- surface Y vacancy on Y-terminated YSi(010) (CrB structure), most stable bulk-truncated termination: DFT (PBEsol) (remark: not checked against measurements; this ideal face wouldn't be stable in equilibrium) effective formation energy (against the bulk, stoichiometric crystal at 300 °C) 0.75 eV
- amorphous In-Ga-Zn-O (In:Ga:Zn = 4:1:1), O atom (of a hydroxyl; neighbours In at 2.17 Å (which has 5 O), In at 2.24 Å (6 O), In at 2.33 Å (6 O); H at 0.977 Å; 0.98 Å from the defect) at interstitial H (charge +1; as a hydroxyl; nearest metals In at 2.5 Å, In at 2.6 Å, In at 2.8 Å, Ga at 3.1 Å and In at 3.1 Å): HSE06 on r2SCAN geometries (remark: such values missed their lab check; a learned potential made the glass) quadrupole coupling C_Q of ¹⁷O -5.90 MHz, field-gradient asymmetry η 0.49
- the reaction Al(C2H5)2(dmap)* → Al(C2H5)(dmap)* + C2H5* on Al/Ni-terminated NiAl(110), dmap: 1-dimethylamino-2-propoxide: harmonic transition-state theory on rev-vdW-DF2 (remark: this method missed its lab check on barriers) log10 of the forward rate constant in s⁻¹ (200 °C) 9.3, log10 of the forward rate constant in s⁻¹ (300 °C) 9.9, log10 of the forward rate constant in s⁻¹ (400 °C) 10.3, log10 of the backward rate constant in s⁻¹ (300 °C, per site at unit coverages) 9.1, log10 of the reaction probability per collision from the gas (300 °C) 0.0
- clean TiSi2(001) with the C54 structure, reaction BuPO3H2 → C4H10O3P* + H* (by C-H scission; BuPO3H2 = butylphosphonic acid), simulation cell cross-section 1.57 nm²: r2SCAN+rVV10 (remark: other bonds change too; the slab has a lower form) C-H distance at the transition state (a bond that the reaction breaks) 1.59 Å, lower bound on the transition state's imaginary frequency 915 cm-1
- interstitial Cl in loosely packed, low-density amorphous InGaZnO4 (5.24 g/cm³), charge -1, as a chloride ion, with Cl bonded to Zn at 2.41 Å, In at 2.63 Å: r2SCAN meta-GGA (remark: a learned potential made the glass) highest harmonic wavenumber of the defect's atoms, with the host held 237 cm-1, Bader charge of that Cl -0.68 e
- gaseous SbEt2: PBE0-D3(BJ) Sb-C distance (centre to ligand) 2.174 Å, intrinsic atomic orbital charge on the central Sb 0.42 e, Bader charge on the central Sb 0.66 e
- Kr–Xe pair (neutral atoms, isolated), state: lowest found, energy reference: free atoms: scalar-relativistic PBE0 (remark: the same calculation in r2SCAN missed its lab check on noble gases' repulsion below 80 eV) interaction energy (1.3 Å apart) 91.36 eV, interaction energy (1.4 Å apart) 66.11 eV, interaction energy (1.5 Å apart) 48.46 eV, interaction energy (1.6 Å apart) 36.24 eV, interaction energy (1.8 Å apart) 20.86 eV, interaction energy (2 Å apart) 11.96 eV
- an O vacancy near the interface of amorphous SiO2 on amorphous InGaZnO4, 0.8 Å into the amorphous InGaZnO4 from interface 1, at a site bonded to 1 Ga + 1 In + 1 Si: HISS (remark: one site in one model; a metastable level in HSE06; the glass itself may hold the carrier; the same calculation in HSE06 missed its lab check) transition level above valence band of amorphous InGaZnO4 (+1/0) 3.26 eV
- Mo (110), bare, reaction Mo(PhEt)2 → C16H19Mo* + H* (by C-H scission; Mo(PhEt)2 = bis(ethylbenzene)molybdenum) at a full inhibitor layer of 3-hexyne (bound by hexyne → C6H9* + ½ H2; 3.3 per nm²), less one molecule per cell,, 1.54 nm² supercell, gas pressure 10 Pa: transition-state theory on rev-vdW-DF2//r2SCAN+rVV10 (remark: not checked against measurements; a structure isn't fully relaxed; assumes that the H is carried off; with estimated vibrations) log10 of the net rate per site in s⁻¹, ignoring competing reactions (150 °C) -0.2, log10 of the net rate per site in s⁻¹, ignoring competing reactions (250 °C) -0.6, log10 of the net rate per site in s⁻¹, ignoring competing reactions (350 °C) -0.8
- polar orthorhombic (Pca21) Hf0.5Zr0.5O2 with Zn on 6.25% of the cation sites and compensating vacancies on 3.12% of the O sites, no applied stress, one quasirandom Hf15Zr15Zn2O62 supercell, single-domain homogeneous reversal, Pbcm-mediated, O crossing from one side of the cation planes to the other: HSE06 on r2SCAN+rVV10 geometries (remark: not checked against measurements) switching barrier 184.1 meV per formula unit
- aqueous cleavage of the Si-O bond of Si(OH)3-OB(OH)3⁻ (a cluster model of borosilicate glass) by water, 3 additional explicit water molecules, pure water, associative mechanism: ωB97M-V/SMD//B3LYP-D4 (remark: this method missed its lab check; the change with temperature is unreliable) Gibbs energy barrier at 80 °C (largest rise from the reactants or any minimum reached first) 114.6 kJ/mol, log10 of the Eyring rate per bond in s⁻¹ (80 °C, in pure water) -4.1, Gibbs energy barrier at 160 °C (largest rise from the reactants or any minimum reached first) 132.1 kJ/mol, log10 of the Eyring rate per bond in s⁻¹ (160 °C, in pure water) -3.0
- dissociation of adsorbed SiBrI2 into SiBrI* and I* on Si-terminated t-MoSi2(112) (tetragonal): optB88-vdW//rev-vdW-DF2 (remark: the same calculation in rev-vdW-DF2 missed its lab check; the surface itself rearranges) activation barrier from the adsorbed reactant 0.36 eV
- an 8-layer stack of MoSe2 in AbA BcB CaC AbA BcB CaC AbA BcB stacking, sites lettered from the bottom, anions in capitals: HSE06 on r2SCAN+rVV10 geometries (remark: not checked against measurements) share of the conduction band minimum on layer 3 from the bottom 26 %, share of the conduction band minimum on layer 4 from the bottom 11 %, share of the conduction band minimum on layer 5 from the bottom 3 %, share of the conduction band minimum on layer 6 from the bottom 1 %, share of the conduction band minimum on layer 7 from the bottom 0.00 %, share of the conduction band minimum on layer 8 from the bottom 0.00 %
- breakup of the free negative ion TiF3(NH2)⁻ into TiF2(NH2)⁻ and F fragments: ωB97M-V//ωB97X-D3(BJ) (remark: not checked against measurements; a ground state's spin is unsure; spin-contaminated) dissociation energy at 0 K 6.39 eV
- Si3N4 (P63/m), β-Si3N4 type, pure shear stress on the (0001) plane in the [-12-10] direction: r2SCAN meta-GGA distance between the Si-N neighbours that the load stretches most (at 17.5% shear strain) 1.746 Å, distance between the Si-N neighbours that the load stretches most (at 21% shear strain) 1.755 Å, distance between the Si-N neighbours that the load stretches most (at 24.5% shear strain) 1.768 Å, distance between the Si-N neighbours that the load stretches most (at 28% shear strain) 1.789 Å, distance between the Si-N neighbours that the load stretches most (at 28.9% shear strain) 1.805 Å
- free-standing HfO2 slab (parent phase: monoclinic P21/c, orientation: (010), cation layers: 7), uncovered surfaces: HSE06 on r2SCAN+rVV10 geometries (remark: this method missed its lab check; the k-mesh can miss a band edge) ionisation energy (from the bulk band edge, mean of both faces) 9.02 eV